Q: What does r²SCAN give for Mg₂GeSnO₆ (Cc, No. 9)?
A: The mean electron effective mass is 0.39 electron masses.